Within DFT-r2SCAN, C1 Ge1 N1 V3 (space group P-3m1) is found to have an atomic volume of 10.9 Å3/atom.

Hf1 N1 Ti1 (space group P3m1) was studied in DFT-r2SCAN, where its atomic volume equals 14.0 Å3/atom.

Within DFT-r2SCAN, Ag2 F6 Rb3 (space group I4/mmm) is found to have an atomic volume of 19.1 Å3/atom.

Within DFT-r2SCAN, Pd5 Sn2 (space group Cccm) is found to have an atomic volume of 16.8 Å3/atom.